HfCo3P2 [P6/mmm]
functional: GGA-PBE
formation energy per atom: -0.69 eV per atom

FeB3N4 [P-6m2], at 1 GPa
functional: GFN1-xTB (tight binding)
DOS near E_F (about ±0.2 eV): 0.139 states/eV per atom

V2W3C [P4132]
functional: GGA-PBE
formation energy per atom: 0.01 eV per atom

CdLu [Pm-3m], on the lattice of SmCd
functional: MACE-MPA-0 (machine-learned potential)
remark: without LO-TO splitting
highest Γ-point phonon frequency: 77 cm-1

Ga5In2P2Sb5 [Cm]
functional: GGA-PBEsol
volume: 27.4 A^3/atom

MoNiP2 [P63/mmc], -1.2% uniaxial strain along [0001]
functional: GGA-PBE
remark: without LO-TO splitting
highest Γ-point phonon frequency: 385 cm-1

ZrHfGe2O8 [I-4m2]
functional: DFT-LDA
remark: doubtful: it includes the strain energy of another functional's geometry
formation energy per atom: -2.95 eV per atom

Heusler Rh2CuSn [Fm-3m]
functional: GGA-PBEsol
unit cell dimension a: 6.143 Å
mass density: 11.12 g/cm^3
average nearest-neighbor distance ⟨d_NN⟩: 2.660 Å
lab value: a = 6.146 Å (L21 Heusler, powder, 298 K)